Simulation summary

An O atom (bonded to 1 Ga and 2 Zn; 1.95 Å from the defect) at an O vacancy holding two H (charge +2; as one H on metal and a hydroxyl; the missing O was bonded to 1 In and 3 Zn; nearest metals Zn at 1.9 Å, Zn at 2.0 Å, Zn at 2.4 Å, In at 2.6 Å and Ga at 3.1 Å) in amorphous 1:1:4 indium-gallium-zinc oxide was studied in r2SCAN (remark: not checked against measurements; a learned potential made the glass; without the cell's charged background, about 0.2 eV higher per unit of positive charge; with the core hole its sign may differ), where its O 1s binding energy shift without final-state effects, relative to the O average in the defect-free film equals 0.46 eV and its initial-state ΔBE(O 1s) vs. the same atom without the defect equals 0.14 eV. interstitial H in amorphous Ga-Zn oxide (Ga:Zn = 1:5) (150-atom sample no. 5) was studied in DD-PBE0 (remark: a learned potential made the glass; the activation energy is too high, to judge by measurements), where its long-range diffusion barrier relative to the most stable site, q = +1 equals 1.38 eV. W(110) with adsorbed C2H5 was studied in rev-vdW-DF2 (remark: this method missed its lab check), where its formation energy referenced to gas-phase CH4 and H2 equals 0.39 eV. Within PBEsol, polar orthorhombic (Pca2_1) HfO2, La on 6.25% of cation sites, Ce on 3.12% of cation sites, compensating O vacancies on 1.56% of O sites (all stresses relaxed to zero, one SQS model Hf29La2CeO63, homogeneous (not domain-wall) switching with polar and spacer layers swapped) (remark: not checked against measurements; another path to the same state is lower) is found to have an activation barrier for ferroelectric switching of 78.5 meV per formula unit. Within LDA on r2SCAN geometries, the (111) extrinsic stacking fault in aluminum nitride (AlN) in F-43m is found to have a −eΔφ across the fault, going toward the cation face (φ = electrostatic potential) of 0.485 eV. Gd-doped anatase TiO2 with 2 Gd substituting for Ti and 1 oxygen vacancy per 16 formula units (lowest-energy configuration found, zero stress, space group P1) was studied in r2SCAN+rVV10 (remark: not checked against measurements; the anatase cell is probably only metastable), where its average Gd–ligand bond length equals 2.246 Å, its Gd-site ECoN equals 5.7, its average Ti–ligand bond length equals 1.928 Å and its Ti-site ECoN equals 5.5. the reactant complex for HfI4 + cyclo[OSiH2OSiH2OSiH2OSiH2] → Hf(OSiH2OSiH2OSiH2OSiH2I)I3 in the gas phase (singlet; second reactant: a molecular model of a siloxane ring of four Si; surface modeled: silica) was studied in ωB97X-D3(BJ), where its r_Si–I (bond formed during the reaction) equals 3.62 Å and its Si–I Mayer BO (bond made in the reaction) equals 0.05. Within r2SCAN+rVV10, BuPO3H2 adsorbed on α-cristobalite SiO2(101) with 2.4 OSiMe3 and 2.4 OH per nm² (coverage 0.61 per nm², intact) (remark: distant slab atoms move, so it may depend on the cell's size; one of several forms of this termination) is found to have a surface distortion energy of 0.43 eV, an adsorbate contribution to the deformation energy of 0.18 eV, an interaction energy of the strained adsorbate and surface in the distortion/interaction analysis of -1.89 eV and a change in nonlocal dispersion energy on adsorption of -0.54 eV. Within B3LYP-D4/C-PCM, the first intermediate in the aqueous cleavage of the Si-Si bond of SiH(GeH3)2-SiH3 (a cluster model of SiGe) by OH⁻ (3 further explicit waters, etchant at 1 mol/L, associative path; at this point: adduct) is found to have a Si–Si distance to the leaving group of 2.331 Å, a new Si–O bond length of 1.782 Å and an angle between the newly bound group and the leaving group at the reaction center of 103 °. Within r2SCAN + T-matrix and Boltzmann transport, Ba on Si's site in 4H-SiC in P63mc (4H polytype, quasi-cubic (k) Si site, charge -2, no free-carrier scattering, 1e20 defects/cm³) (remark: this method missed its lab check on dopants that give free carriers) is found to have an average phonon-defect scattering rate at 2 THz due to the mass difference only of 1.5 ns⁻¹, an average phonon-defect scattering rate at 3 THz due to the mass difference only of 13 ns⁻¹, an average phonon-defect scattering rate at 4 THz due to the mass difference only of 110 ns⁻¹, an average phonon-defect scattering rate at 6 THz due to the mass difference only of 240 ns⁻¹, an average phonon-defect scattering rate at 8 THz due to the mass difference only of 71 ns⁻¹ and an average phonon-defect scattering rate at 12 THz due to the mass difference only of 65 ns⁻¹. Within r2SCAN + transition-state theory, interstitial H in amorphous In-Ga-Zn oxide (In:Ga:Zn = 2:2:1) (168-atom sample no. 3) (remark: a learned potential made the glass; the activation energy is too high, to judge by measurements) is found to have a base-10 logarithm of the defect diffusivity in cm²/s at 100 °C in the +1 charge state of -18.1, a base-10 logarithm of the defect diffusivity in cm²/s at 200 °C in the +1 charge state of -14.6, a base-10 logarithm of the defect diffusivity in cm²/s at 300 °C in the +1 charge state of -12.4 and a base-10 logarithm of the defect diffusivity in cm²/s at 400 °C in the +1 charge state of -10.8. The reaction FC6H4NH2 → C6H5FN* + H* (by N-H scission) on a-Al2O3 slab with 7.2 surface OH per nm² (at a gas pressure of 10 Pa, in a 1.11 nm² simulation cell) was studied in transition-state theory on HSE06-D3(BJ)//r2SCAN+rVV10 (remark: r2SCAN+rVV10 missed its lab check on sticking probabilities; one patch of a glass that a learned potential made; the slab has a lower form; with estimated vibrations), where its log10 k_fwd (k_fwd in s⁻¹, adsorbed reactant) at 250 °C equals 1.4. Ca6Cu2Sn7 in C2/m (r2SCAN structure, axes b < c < a) was studied in r2SCAN+SOC + Boltzmann transport with a constant mean free path (remark: the same calculation in r2SCAN missed its lab check; so anisotropic that a polycrystal's value can lie far from the mean), where its low-field ordinary Hall constant at 295 K, averaged over field directions (positive if hole-like) equals 10.9 ×10⁻¹⁰ m³/C. SiCl2F(ads) → SiCl2(ads) + F(ads) on Si-terminated tetragonal WSi2(112) was studied in harmonic transition-state theory on optB88-vdW//rev-vdW-DF2 (remark: the same calculation in rev-vdW-DF2 missed its lab check on barriers), where its base-10 logarithm of the forward reaction rate constant in s⁻¹ at 200 °C equals 3.1, its base-10 logarithm of the forward reaction rate constant in s⁻¹ at 300 °C equals 4.7, its base-10 logarithm of the forward reaction rate constant in s⁻¹ at 400 °C equals 5.8 and its log10 of the backward rate constant in site⁻¹ s⁻¹ at 300 °C and unit coverages equals 3.0. a Rh cluster with 4 atoms on θ-TaN(0001), the next N sites being fully occupied by NH (most stable flat-lying geometry) was studied in PBEsol (remark: a lower flat form between the capping groups may have been missed; an idealized termination), where its d_min(Rh-Rh) in the cluster equals 2.31 Å, its d_min(H_surf) equals 2.07 Å, its Q_Bader of the cluster equals -0.19 e, its Σm_Hirshfeld over the cluster atoms (spin only) equals 3.3 Bohr magnetons and its adhesion energy relative to the free cluster frozen in its supported geometry (positive = bound) equals 0.97 eV. Within PBEsol, B at the Rh(111)/TiN(111) coincidence interface with N-terminated TiN (solute coverage 1 atom per 1.00 nm², 16:13 coincidence cell, 13.9° rotation, TiN strained -0.4% and -0.4%) (remark: the same calculation in r2SCAN missed its lab check; an idealized interface, with no sites tried inside the TiN) is found to have a change in ideal work of separation per segregant atom, Rice-Wang thermodynamic model, segregant on the TiN fracture surface (negative if embrittling) of -2.04 eV.